Computed values

LAK on r2SCAN geometries gives an O atom (bonded to 1 Ga and 3 Zn; 3.07 Å from the defect) at interstitial H (charge -1; as a hydroxyl; nearest metals Ga at 2.6 Å, Ga at 2.6 Å, Zn at 3.1 Å, Zn at 3.1 Å and Zn at 3.2 Å) in a-InGaZnO4 obtained at a quenching rate of 3 K ps⁻¹ (remark: such values missed their lab check; a learned potential made the glass; metals trap two of the electrons, and in HSE06 such forms are almost never as stable as charge +1; includes a lasting rearrangement of the glass) a ¹⁷O quadrupolar coupling constant C_Q of -2.24 MHz.